1. La3Ge5 (P-62c): r²SCAN N(EF) 0.25 per eV per atom
2. ordered Ba0.75Sr0.25Mg2 (R3m): r²SCAN wavelength of the reflectance dip 480 nm, reflectivity at the dip wavelength 48 %
3. BaSrBe2Cl8 (R-3): r2SCAN+rVV10 mean Bader effective charge QB of Ba 1.68 e, mean Bader effective charge QB of Sr 1.66 e, mean Bader effective charge QB of Be 1.72 e, mean Bader effective charge QB of Cl -0.85 e
4. SrCaP2 (P-62m): r2SCAN+rVV10 mean Bader effective charge QB of Sr 1.41 e, mean Bader effective charge QB of Ca 1.42 e, mean Bader effective charge QB of P -1.41 e
5. RhPtGe4 (C2/c): r²SCAN imaginary part of the interband dielectric function at 0.5 eV 45, imaginary part of the interband dielectric function at 0.75 eV 40, imaginary part of the interband dielectric function at 1 eV 31, imaginary part of the interband dielectric function at 1.25 eV 26, imaginary part of the interband dielectric function at 1.5 eV 23, imaginary part of the interband dielectric function at 2 eV 23
6. SbOBr (C2/m): r2SCAN+rVV10 E_form -1.05 eV atom⁻¹
7. C14H10Cl2N2 (P21/c): HSE calculated direct band gap 3.14 eV, calculated Eg^SOC 2.92 eV
8. Ga3O3N (Pm): r²SCAN density-of-states mass of conduction electrons 0.26 m0, CB effective density of states at 300 K 3.4e+18 cm⁻³, energy offset of the second conduction band from the first 2.53 eV, hole eff. mass 5.6 m0, density of states effective mass of holes 7.5 m0, 300 K effective density of valence-band states NV 5.2e+20 cm⁻³